formula  symmetry  theory  remark  result  observed
NiVP  P-62m  a learned potential, quasi-harmonic to first order, on a structure that the potential relaxed and DFT didn't  -  linear thermal expansion coefficient αc at 300 K calculated with a machine learning interatomic potential 6.0 ppm/K  -
CdP2  Pna21  r2SCAN+rVV10  -  minimum optical phonon frequency at q = 0 56 cm^-1; highest zone-centre phonon wavenumber with the longitudinal-optical (LO) correction 468 cm^-1  -
GaNiCaGe  Cmcm  r2SCAN meta-GGA  -  E_form -0.55 eV per atom  -
Cs2GaF5  P4/mmm  r2SCAN meta-GGA  -  magnetic moment 0.00 μB per atom  -
ordered K0.5Na0.5NbO3  R3  DFT (PBEsol)  -  mass per unit volume 4.54 g/cm^3  K0.5Na0.5NbO3 (alloy, monoclinic perovskite): density 4.54 g/cm³ (ceramic, X-ray density, X-ray diffraction)
TiO5S  Cc  r2SCAN meta-GGA  without LO-TO splitting  top zone-centre optical mode 1201 cm^-1  -
Rh2Nb3Li19Te5  P4mm  r2SCAN meta-GGA  -  minimum optical phonon frequency at q = 0 11 cm^-1; frequency of the highest optical mode at q = 0 neglecting LO–TO splitting 402 cm^-1  -
BaSnS2  P21/c  r2SCAN+rVV10  -  average effective mass of the heavier carrier 0.66 m0  -
AuScSe2  R-3m  r2SCAN+rVV10  -  mass per unit volume 6.49 g/cm^3; E_hull (compound itself excluded from the hull) 106 meV per atom; cohesive energy per atom 4.51 eV per atom  -
Ca5As3O12F  P-1  HSE06 hybrid DFT  -  calculated Eg 6.23 eV  -
Al5Mo  P6322  r2SCAN meta-GGA  -  magnetic moment 0.00 μB per atom  -
TaNbN2Cl2  Pmm2  r2SCAN+rVV10  -  width of the transparency window above the lowest plasmon 0.60 eV; bandwidth of hyperbolic dispersion 2.43 eV; C* value in CIELAB colour space 18; CIELAB L* 72; redness (a*) -7; CIE 1976 colour parameter b* 17  -
Li2Sc3O5  C2/m  r2SCAN meta-GGA  -  smallest unscreened plasma frequency for any polarisation direction 2.23 eV; ωp (maximum over directions) 4.21 eV; √⟨v_F²⟩ 4.23 10⁵ m/s; ρλ 22.8 10⁻¹⁶ Ω m²; minimum ρλ over the transport axes 13.6 10⁻¹⁶ Ω m²; ρλ along the worst axis 36.9 10⁻¹⁶ Ω m²  -
AlCu2Li  Fm-3m  r2SCAN meta-GGA  -  spectrally averaged (700–1350 nm) volume-normalised absorption of a small nanosphere in water 0.8 μm² per μm³; spectrally averaged (400–700 nm) volume-normalised absorption of a small nanosphere in water 26.6 μm² per μm³  -
BaGe3  P63/mmc  r2SCAN, for the best-conducting or the mean polarisation  -  ħω_p of the lowest plasmon (most conductive polarisation or polarisation average) 11.56 eV  -
RhBiS  P213  r2SCAN meta-GGA  without LO-TO splitting  top zone-centre optical mode 312 cm^-1  -